Calculated properties

chalcopyrite N2NaP by a model fitted to full electron-phonon transport (PBEsol, on bands fitted to HSE06's, with spin-orbit coupling) → best power factor with electrons, as a mean over directions, by a model fitted to full matrix elements 5.1 μW/(cm K²)
CuAu-I AlAs2Ga, carriers: both by a model fitted to full electron-phonon transport (PBEsol, on bands fitted to HSE06's, with spin-orbit coupling) → best power factor with electrons, as a mean over directions, by a model fitted to full matrix elements 30 μW/(cm K²), best power factor with holes, as a mean over directions, by a model fitted to full matrix elements 21 μW/(cm K²)